rutile TiO₂ with 2 Ti replaced by Nd and 1 oxygen vacancy in a supercell of 16 formula units (stress-free P1 phase, most stable arrangement tested, ideal rutile frame with a ≤ b, single-domain state at fixed strain and 0 K) was studied in r2SCAN+rVV10 with PBEsol's Born charges and ε∞ (remark: this method missed its lab check; the rutile cell is partly reconstructed; the rutile cell can't hold a distortion that may lower it; the cell is polar, so this may be a frozen ferroelectric's response; undoped rutile TiO2 comes out much too soft), where its εr along c between E = −1 and +1 MV/cm equals 122, its induced polarization P_ind at E = 1 MV/cm (along c, stiffer polarity) equals 8.11 μC/cm², its stored energy density U for a 1 MV/cm field in the less polarizable sense of the c axis equals 3.92 J/cm³, its induced polarization P_ind at E = 1 MV/cm (along c, softer polarity) equals 13.33 μC/cm² and its dielectric energy storage density at 1 MV/cm along the more polarizable of the +c and −c directions equals 7.31 J/cm³.
rutile TiO2 with 1 Gd for Ti and 1 Ta for Ti in 8 formula units (lowest arrangement found, stress-free, space group P1, the ideal rutile cell's axes a ≤ b, single domain at 0 K and fixed strain) was studied in r2SCAN+rVV10 with PBEsol's Born charges and ε∞ (remark: this method missed its lab check; the cell is polar, so this may be a frozen ferroelectric's response; undoped rutile TiO2 comes out much too soft), where its εr along b between E = −1 and +1 MV/cm equals 122, its P_ind along b (E = 1 MV/cm, stiffer sense) equals 9.58 μC/cm², its volumetric capacitive energy density at 1 MV cm⁻¹ along b, for the field sign giving the smaller induced polarization equals 4.55 J/cm³, its change in polarization on applying 1 MV/cm along the softer of the ±b directions equals 11.80 μC/cm² and its ESD at 1 MV/cm along b (softer bias polarity) equals 6.20 J/cm³.
Within DFT-PBEsol, a coherent rutile TiO₂/SnO₂ multilayer with periodic (001) stacking (5 and 1 cation planes in turn, stress-free, space group Cmcm, the ideal rutile cell's axes a ≤ b, single domain at 0 K and fixed strain) (remark: the same calculation in r2SCAN+rVV10 missed its lab check; the rutile cell can't hold a distortion that may lower it; undoped rutile TiO2 comes out much too soft) is found to have an out-of-plane dielectric constant between fields of ±1 MV/cm of 215, a ΔP⊥ at an out-of-plane field of 1 MV/cm of 18.94 μC/cm² and a stored energy density at an out-of-plane field of 1 MV/cm of 7.32 J/cm³.
perovskite SrTiO3 with 1 Ba for Sr in 4 formula units ((001) film at -3% biaxial strain, space group Cmm2, pseudocubic axes a ≤ b, single domain at 0 K and fixed strain) was studied in DFT (LDA) (remark: the same calculation in r2SCAN+rVV10 missed its lab check; for one orientation of the dopants; the cell is polar, so this may be a frozen ferroelectric's response; omits the quantum motion that keeps real SrTiO3 non-polar), where its effective dielectric constant perpendicular to the film plane over a ±1 MV/cm field range equals 39.2, its out-of-plane induced polarization at 1 MV/cm (stiffer sense) equals 3.21 μC/cm² and its energy stored per unit volume at a through-thickness field of 1 MV/cm of the stiffer polarity equals 1.59 J/cm³.
Within DFT-PBEsol, Y/Nb-substituted BaTiO₃ in the perovskite structure (1 Ti-site Y and 1 Ti-site Nb per 8 f.u.) (lowest-energy ordering found, stress-free Cm structure, pseudocubic setting with a ≤ b ≤ c, clamped single-domain response at 0 K) (remark: the same calculation in r2SCAN+rVV10 missed its lab check; seems to include a switch that may be irreversible; the cell is polar, so this may be a frozen ferroelectric's response) is found to have an εr along b between E = −1 and +1 MV/cm of 103, a P_ind along b (E = 1 MV/cm, stiffer sense) of 3.64 μC/cm², a volumetric capacitive energy density at 1 MV cm⁻¹ along b, for the field sign giving the smaller induced polarization of 1.73 J/cm³, a change in polarization on applying 1 MV/cm along the softer of the ±b directions of 14.47 μC/cm² and an ESD at 1 MV/cm along b (softer bias polarity) of 6.52 J/cm³.
CaHfO₃ with the perovskite structure ((111) layer, 0% equibiaxial strain, P21/c monodomain, pc axes a ≤ b ≤ c, constant-strain conditions at 0 K) was studied in DFT (LDA) (remark: not checked against measurements), where its effective dielectric constant perpendicular to the film plane over a ±1 MV/cm field range equals 30.3, its through-thickness polarization induced by a 1 MV/cm field equals 2.60 μC/cm² and its stored energy density at an out-of-plane field of 1 MV/cm equals 1.30 J/cm³.
(Gd, H) co-doped rutile TiO₂ (1 Ti-site Gd and 1 interstitial H in 8 f.u.) (stress-free P1 phase, most stable arrangement tested, ideal rutile frame with a ≤ b, single-domain state at fixed strain and 0 K) was studied in DFT (LDA) (remark: the same calculation in r2SCAN+rVV10 missed its lab check; the cell is polar, so this may be a frozen ferroelectric's response; undoped rutile TiO2 comes out much too soft), where its εr along c between E = −1 and +1 MV/cm equals 69.3, its induced polarization P_ind at E = 1 MV/cm (along c, stiffer polarity) equals 5.92 μC/cm², its stored energy density U for a 1 MV/cm field in the less polarizable sense of the c axis equals 2.93 J/cm³, its induced polarization P_ind at E = 1 MV/cm (along c, softer polarity) equals 6.17 μC/cm² and its dielectric energy storage density at 1 MV/cm along the more polarizable of the +c and −c directions equals 3.10 J/cm³.
a rutile cell of 12 TiO₂ formula units in which 2 Zn and 4 Ta occupy Ti sites (lowest arrangement found, stress-free, space group Cmm2, the ideal rutile cell's axes a ≤ b, single domain at 0 K and fixed strain) was studied in DFT (LDA) (remark: the same calculation in r2SCAN+rVV10 missed its lab check; undoped rutile TiO2 comes out much too soft), where its εr along b between E = −1 and +1 MV/cm equals 71.7, its induced dipole moment per unit volume along b in a 1 MV/cm field equals 6.26 μC/cm² and its dielectric energy density at an applied field of 1 MV/cm in the b direction equals 3.11 J/cm³.